{"compound": "MoWO6", "space_group": "R3", "method": "r²SCAN+U, an upper bound", "depth of the polar well [meV per atom]": 49.9, "barrier to reversing the polarisation [meV per atom]": 49.9}
{"compound": "ZnGa2GeO6", "space_group": "R3", "method": "r2SCAN", "bulk modulus [GPa]": 226}
{"compound": "W4NiOs5", "space_group": "Amm2", "method": "r2SCAN", "formation energy [eV per atom]": 0.06}
{"compound": "WYBaCsO6(311) slab", "space_group": "F-43m", "method": "r2SCAN", "remark": "may be polar", "surface energy [J/m²]": 1.13}
{"compound": "Mg2Hg2Te3I2", "space_group": "I-4m2", "system": "gap: G0W0, wavelength: 193, period: 100, width: 30, height: 150", "method": "Meep, on r²SCAN+rVV10 with the gap of G0W0@r²SCAN", "wire-grid extinction ratio at 193 nm [dB]": 31.9, "wire-grid transmittance at 193 nm [%]": 26}
{"compound": "ZnNiB2O6(11-26) slab", "space_group": "R-3", "system": "NM calculation", "method": "r2SCAN", "surface energy [J/m²]": 1.94}
{"compound": "LiCu2AlS4", "space_group": "I-4", "method": "r2SCAN", "least plasma energy over polarisations [eV]": 2.38, "ratio of the second-greatest to the greatest of the three principal plasma energies": 0.90, "share of sunlight that a flat surface absorbs [%]": 65, "transmittance of daylight through a film 10 nm thick [%]": 89, "plasmonic quality −ε1/ε2 at 633 nm": 0.00, "reflectance at 633 nm [%]": 11}
{"compound": "AlAcN2", "space_group": "P2_12_12_1", "method": "r2SCAN", "remark": "without LO-TO splitting", "highest zone-center phonon frequency [cm⁻¹]": 781}
{"compound": "MgPrCsS3", "space_group": "Cmcm", "method": "HSE06", "remark": "4f levels left out", "calculated least direct gap [eV]": 3.70}
{"compound": "Zn2BeSe2Br2", "space_group": "P-4m2", "method": "HSE06", "volume [Å³ per atom]": 24.1}
{"compound": "Ti4C3", "space_group": "C2/m", "system": "start: r²SCAN", "method": "G0W0@r²SCAN", "lifetime of electrons at 2 eV by G0W0 [fs]": 6.2, "inelastic mean free path of electrons at 2 eV by G0W0 [nm]": 1.6, "lifetime of holes at 2 eV by G0W0 [fs]": 10.6, "inelastic mean free path of holes at 2 eV by G0W0 [nm]": 2.7, "inelastic mean free path of electrons at 5 eV by G0W0 [nm]": 0.3}
{"compound": "CdI2-type silicon disulfide", "space_group": "P-3m1", "method": "r²SCAN+rVV10", "formation energy [eV per atom]": -0.66, "measured": "SiS2 (Ibam): formation enthalpy -250.6 kJ/mol (298 K)"}
{"compound": "hafnium nitride", "space_group": "P6_3/mmc", "method": "r2SCAN", "contrast of the reflectance between polarisations at 633 nm [points]": 13, "mean ε2 of the transitions between bands from 800 to 2500 nm": 29.0, "mean absorption of a small sphere in water from 700 to 1350 nm [μm² per μm³]": 2.7, "mean absorption of a small sphere in water from 400 to 700 nm [μm² per μm³]": 24.8}
{"compound": "Cd2YNaTe4", "space_group": "P-3m1", "method": "r²SCAN+rVV10", "formation energy [eV per atom]": -1.00}
{"compound": "ScRu2Si2", "space_group": "I4/mmm", "method": "r2SCAN", "shear modulus [GPa]": 72, "Young's modulus [GPa]": 190}
{"compound": "Co2Ba5N4", "space_group": "P4/ncc", "method": "HSE06", "calculated least direct gap [eV]": 0.95}